First-principles data

| crystal | system | theory | remark | result |
|---|---|---|---|---|
| O vacancy near the interface of amorphous HfO2 on one-layer WSe2 | 2.5 Å into the amorphous HfO2 from interface 1, at a site bonded to 3 Hf | r2SCAN+rVV10 | one site in one model; a metastable level in HSE06; the same calculation in HSE06 missed its lab check | thermodynamic charge transition level ε(+1/0) relative to the valence band maximum of monolayer WSe2 1.34 eV |
| O vacancy near the interface of amorphous Al2O3 on one-layer WSe2 | 4.3 Å into the amorphous Al2O3 from interface 2, at a site bonded to 3 Al | r2SCAN+rVV10 | one site in one model; one charge is only metastable; the glass itself may hold the carrier; includes a wider rearrangement of the stack; the defect moves or rebonds away from this site; not converged with the cell's size; a lower structure may be missing; the same calculation in HSE06 missed its lab check | thermodynamic charge transition level ε(+2/0) relative to the valence band maximum of monolayer WSe2 1.91 eV |